First-principles data

tetragonal InMg5 (P4/mmm, No. 123) by DFT-r2SCAN -> density 2.872 g/cm³, mean distance to the nearest neighbour 3.172 Å, lattice constant a 3.184 Å, lattice constant c 13.48 Å, mean distance from the Mg site to its 12 nearest neighbours 3.184 Å
trigonal ordered WS0.5Se1.5 (P-3m1, No. 164) by r2SCAN+rVV10 -> density 8.713 g/cm³, mean distance to the nearest neighbour 2.492 Å, lattice constant a 6.571 Å, lattice constant c 6.490 Å, mean distance from the W site to its 6 nearest neighbours 2.513 Å
cubic Ta2CrRu (Fm-3m, No. 225) by DFT-r2SCAN -> density 14.08 g/cm³, mean distance to the nearest neighbour 2.702 Å, lattice constant a 6.240 Å, mean distance from the Cr site to its 8 nearest neighbours 2.702 Å
CdSe (P63/mmc) by DFT-PBEsol -> density 6.997 g/cm³, mean distance to the nearest neighbour 2.832 Å, lattice constant a 3.993 Å, lattice constant c 6.580 Å, shortest distance from Cd to another atom 2.832 Å [experiment: CdSe (P63mc): density = 5.66 g/cm³]
monoclinic Rb3Cr3SeS5 (Cm, No. 8) by DFT-HSE06 -> density 4.072 g/cm³, mean distance to the nearest neighbour 2.649 Å, lattice constant a 6.400 Å, lattice constant b 11.09 Å, lattice constant c 7.788 Å, β of the conventional cell 105.9 °
rhombohedral ordered In0.75Al0.25P0.25Sb0.75 (R3m, No. 160) by DFT-r2SCAN -> density 5.101 g/cm³, mean distance to the nearest neighbour 2.655 Å, lattice constant a 4.455 Å, lattice constant c 43.62 Å, mean distance from the In site to its 4 nearest neighbours 2.765 Å
tetragonal FeCo2Ge (P4/mmm, No. 123) by DFT-PBEsol -> density 9.029 g/cm³, mean distance to the nearest neighbour 2.452 Å, mean distance from Fe to its 12 nearest neighbours 2.563 Å, mean distance from Co to its 12 nearest neighbours 2.563 Å
rhombohedral CsAg2RhF6 (R-3, No. 148) by DFT-r2SCAN -> density 5.319 g/cm³, mean distance to the nearest neighbour 2.156 Å, lattice constant a 6.394 Å, lattice constant c 14.96 Å, mean distance from the Cs site to its 6 nearest neighbours 2.958 Å
orthorhombic ordered CuTe0.5S0.5 (Cmc21, No. 36) by DFT-PBEsol -> density 6.047 g/cm³, mean distance to the nearest neighbour 2.310 Å, lattice constant a 4.001 Å, lattice constant b 9.926 Å, lattice constant c 7.932 Å, mean distance from the Cu site to its first shell of neighbours 2.516 Å
tetragonal CoNi2MgC (P4/mmm, No. 123) by DFT-PBEsol -> density 6.670 g/cm³, mean distance to the nearest neighbour 2.023 Å, mean distance from Co to its 2 nearest neighbours 1.841 Å, mean distance from Ni to its 2 nearest neighbours 1.896 Å
trigonal Hg3Ga3Te2SeI3 (P31m, No. 157) by HSE06+D3 -> density 6.450 g/cm³, mean distance to the nearest neighbour 2.651 Å, lattice constant a 7.055 Å, lattice constant c 9.114 Å, mean distance from Te to its 3 nearest neighbours 2.691 Å, mean distance from Se to its 3 nearest neighbours 2.500 Å
tetragonal Ta2NbNi (P4/mmm, No. 123) by DFT-r2SCAN -> density 13.21 g/cm³, mean distance to the nearest neighbour 2.742 Å, lattice constant a 3.252 Å, lattice constant c 6.100 Å, mean distance from the Nb site to its 14 nearest neighbours 2.963 Å
rhombohedral Cd3InAlS6 (R3m, No. 160) by r2SCAN+D3(BJ) -> density 4.395 g/cm³, mean distance to the nearest neighbour 2.473 Å, lattice constant a 3.927 Å, lattice constant c 56.99 Å, mean distance from the Cd site to its 4 nearest neighbours 2.505 Å
Fe3Si4 (I4/mmm) by DFT-r2SCAN -> density 6.169 g/cm³, mean distance to the nearest neighbour 2.343 Å, lattice constant a 2.892 Å, lattice constant c 18.01 Å, mean distance from the Fe site to its first shell of neighbours 2.537 Å
rhombohedral Li3BaSr2P3 (R32, No. 155) by DFT-r2SCAN -> density 3.344 g/cm³, mean distance to the nearest neighbour 2.752 Å, lattice constant a 7.505 Å, lattice constant c 13.02 Å, mean distance from Sr to its 12 nearest neighbours 3.309 Å, mean distance from Ba to its 12 nearest neighbours 3.317 Å
orthorhombic Cs2CaTeS (Ima2, No. 46) by DFT-HSE06 -> density 3.469 g/cm³, mean distance to the nearest neighbour 3.099 Å, lattice constant a 7.532 Å, lattice constant b 8.152 Å, lattice constant c 14.52 Å, mean distance from Te to its 2 nearest neighbours 3.085 Å